First-principles data

PET-OMat-S (machine-learned potential) predicts that Ba2Au5Sb2As (P-4m2) (remark: doubtful: the cell and its end members may not have kept one structure) has an enthalpy of mixing ΔH_mix from the P4̄m2 end members Ba₂Au₅As₃ and Ba₂Au₅Sb₃ of -33.15 meV per atom.

HSE06 predicts that Ba₂Au₅SbAs₂ (P4̄m2, no. 115) (remark: doubtful: it includes the strain energy of another functional's geometry) has an enthalpy of mixing ΔH_mix from the P4̄m2 end members Ba₂Au₅As₃ and Ba₂Au₅Sb₃ of 24.65 meV per atom.